hexagonal C2 Ge1 Hf4 Zn1 in P-6m2 (lattice parameters set to Hf4AuGeC2 values) was studied in r²SCAN+SOC (remark: doubtful: the average over energy may be far from the value at the Fermi level itself, and can even change the other way), where its density of states within about 0.2 eV of the Fermi level equals 0.378 states/eV per atom. Within MGGAC, rhombohedral Ca2 Pd1 Rh3 in R-3m (lattice parameters set to Ca2Rh3Ni values) is found to have a density of states within about 0.2 eV of the Fermi level of 0.600 states/eV per atom. tetragonal Al3 Cu4 Hf1 in P4/mmm was studied in LDA, where its density of states within about 0.2 eV of the Fermi level equals 0.280 states/eV per atom. Within r²SCAN, PbGe2 in I41/amd (on the lattice of SnGe2) is found to have a density of states within about 0.2 eV of the Fermi level of 0.110 states/eV per atom. Within PBEsol+SOC, cubic In4 N3 Sb1 in Pm-3m is found to have a density of states within about 0.2 eV of the Fermi level of 0.436 states/eV per atom. trigonal F6 Hg1 Li1 Rb1 in P312 (lattice parameters set to KLiHgF6 values) was studied in HSE06, where its density of states within about 0.2 eV of the Fermi level equals 0.878 states/eV per atom. rhombohedral Pd1 Sr2 Zn1 in R3m was studied in LDA, where its density of states within about 0.2 eV of the Fermi level equals 0.609 states/eV per atom and its mean Fermi velocity equals 4.694 10⁵ m/s. Within PBEsol, cubic Heusler Mn3Ga (remark: not the ground state) is found to have a density of states within about 0.2 eV of the Fermi level of 1.381 states/eV per atom, a mean Fermi velocity of 1.521 10⁵ m/s, a spin polarisation near the Fermi level of 28.34 % and a largest spin moment on one atom of 1.177 μB. Experiment gives Mn3Ga (D0_22, I4/mmm) an ordered moment of 3.29 μB (for Mn, 2b site, total magnitude, tilted 21 deg from c-axis, neutron diffraction). cubic Hf1 Mo1 V4 in F-43m was studied in r²SCAN+D3(BJ)-ATM, where its density of states within about 0.2 eV of the Fermi level equals 1.566 states/eV per atom. monoclinic Cu1 Pt1 Zn4 in C2/m was studied in vdW-DF-cx, where its density of states within about 0.2 eV of the Fermi level equals 0.299 states/eV per atom. tetragonal Ge1 Pd1 Pt1 in P4/nmm (lattice parameters set to PdNiGe values) was studied in SCAN, where its density of states within about 0.2 eV of the Fermi level equals 0.134 states/eV per atom. Within LDA, monoclinic Pt2 S1 Se3 in Cm (at 6 GPa) is found to have a density of states within about 0.2 eV of the Fermi level of 0.226 states/eV per atom. Within r²SCAN, rhombohedral Co1 Ge4 Pd1 in R-3m (under biaxial strain of -3% in the (0001) plane) is found to have a density of states within about 0.2 eV of the Fermi level of 0.298 states/eV per atom and a mean in-plane stress, positive in tension of -2.257 GPa. tetragonal Al1 Rh2 W1 in P4/mmm was studied in AM05, where its density of states within about 0.2 eV of the Fermi level equals 0.305 states/eV per atom and its mean Fermi velocity equals 6.071 10⁵ m/s. Within PBEsol, orthorhombic Hf1 Pd2 Ti1 W2 in Imm2 (+0.75% axial strain in the [010] direction) is found to have a density of states within about 0.2 eV of the Fermi level of 1.074 states/eV per atom, an energy relative to the unstrained cell of 0.934 meV/atom and a uniaxial stress, positive in tension of 2.004 GPa. Within HSE12+SOC, tetragonal Au1 Ni2 Sn1 in P4/mmm is found to have a density of states within about 0.2 eV of the Fermi level of 0.269 states/eV per atom and a mean Fermi velocity of 7.571 10⁵ m/s.